- TlFeO3 (space group Pnma): harmonic phonons (r2SCAN+U, with PBEsol+U's Born charges) minimum Γ-point optical phonon frequency using r2SCAN with a Hubbard U correction (imaginary modes negative) 57 cm^-1, ω_max(Γ) (r2SCAN+U, no LO-TO splitting) 618 cm^-1, wavenumber of the softest cell-doubling mode from r²SCAN+U (negative when imaginary) 48 cm^-1, imaginary soft-mode frequency from r2SCAN with a Hubbard U correction (most negative value, 0 if none) 0 cm^-1, highest lattice vibrational frequency from r2SCAN with a Hubbard U correction 618 cm^-1, average phonon frequency (r2SCAN+U) 301 cm^-1
- Al3MoO6 (space group R32): harmonic phonons (r2SCAN+U, with PBEsol+U's Born charges) minimum Γ-point optical phonon frequency using r2SCAN with a Hubbard U correction (imaginary modes negative) 87 cm^-1, ω_max(Γ) (r2SCAN+U, no LO-TO splitting) 844 cm^-1, wavenumber of the softest cell-doubling mode from r²SCAN+U (negative when imaginary) 47 cm^-1, imaginary soft-mode frequency from r2SCAN with a Hubbard U correction (most negative value, 0 if none) 0 cm^-1, highest lattice vibrational frequency from r2SCAN with a Hubbard U correction 848 cm^-1, average phonon frequency (r2SCAN+U) 464 cm^-1
- NbVO4 (space group P21/c): harmonic phonons (r2SCAN+U, with PBEsol+U's Born charges) minimum Γ-point optical phonon frequency using r2SCAN with a Hubbard U correction (imaginary modes negative) 93 cm^-1, ω_max(Γ) (r2SCAN+U, no LO-TO splitting) 811 cm^-1, wavenumber of the softest cell-doubling mode from r²SCAN+U (negative when imaginary) 54 cm^-1, imaginary soft-mode frequency from r2SCAN with a Hubbard U correction (most negative value, 0 if none) 0 cm^-1, highest lattice vibrational frequency from r2SCAN with a Hubbard U correction 811 cm^-1, average phonon frequency (r2SCAN+U) 375 cm^-1
- Ni16Si7PoO32 (space group P-43m): harmonic phonons (r2SCAN+U, with PBEsol+U's Born charges) minimum Γ-point optical phonon frequency using r2SCAN with a Hubbard U correction (imaginary modes negative) 82 cm^-1, ω_max(Γ) (r2SCAN+U, no LO-TO splitting) 885 cm^-1, wavenumber of the softest cell-doubling mode from r²SCAN+U (negative when imaginary) 60 cm^-1, imaginary soft-mode frequency from r2SCAN with a Hubbard U correction (most negative value, 0 if none) 0 cm^-1, highest lattice vibrational frequency from r2SCAN with a Hubbard U correction 943 cm^-1, average phonon frequency (r2SCAN+U) 420 cm^-1